* Ca2YS3 (P-3m1): r2SCAN resistivity from phonons at 300 K (in the basal plane) 26.37 μΩ cm, resistivity from phonons at 300 K (along c) 130.9 μΩ cm, electron-phonon coupling constant λ 0.281, electrons' mean free path at 300 K 8.125 nm
* Si5CGe4 (I-4m2), pressure: 12 GPa: GFN1-xTB (tight binding) (remark: doubtful: the gap is so narrow that the bands may be crossed or inverted) calculated smallest direct gap 0.201 eV
* SrV2O6 (C2/m), cell parameters taken from CaV2O6: HSE06 calculated smallest direct gap 4.573 eV
* NaCd2GaS4 (I-42m): PET-MAD-S 1.6 (machine-learned potential) formation energy -0.99 eV/atom
* Be2PbSiP4 (I-4): PET-OMat-S (machine-learned potential) elastic constant C44 57.82 GPa, Poisson's ratio (Hill average) 0.235, longitudinal speed of sound in a polycrystal 5.798 km/s, transverse speed of sound in a polycrystal 3.411 km/s, elastic Debye temperature 422.5 K
* Hg2Zn2S3Se (P3m1): PBEsol volume 22.9 Å³/atom
* Sc2B2O4SeS (Cm), cell parameters taken from Y2B2O4SeS: DD-PBE0+SOC calculated band gap 3.53 eV
* MgTi2O4 (Fd-3m), +1% uniaxial strain along [001]: PET-MAD-S 1.6 (machine-learned potential) (remark: without LO-TO splitting) highest zone-center phonon frequency 613 cm-1
* GeBiTe2Se (C2): DD-r²SCANH calculated smallest direct gap 0.831 eV
* Pb3Mg2S5 (R-3m): PBEsol mean electron effective mass 0.30 m_e
* LaYGa2In2 (P-3m1): mBEEF density of states within about 0.2 eV of the Fermi level 0.474 states/eV per atom
* zinc-blende BP (F-43m), -2.4% uniaxial strain along [001]: optB88-vdW energy relative to the unstrained cell 6.699 meV/atom, uniaxial stress, positive in tension -7.341 GPa
* CdTiSO6 (P312): r²SCAN+rVV10 hole mass (harmonic mean over directions) 2.481 m_e
* Ca2AuCu (Fm-3m): PBEsol formation energy -0.38 eV/atom
* SbFeO3 (Pm): TM (remark: not the ground state; doubtful) mean electron effective mass 2.53 m_e
* SnSi2Ge2O9 (C2): AM05 (remark: doubtful: it includes the strain energy of another functional's geometry) energy of mixing from SnGe4O9 and SnSi4O9 in the C2 structure -17.75 meV/atom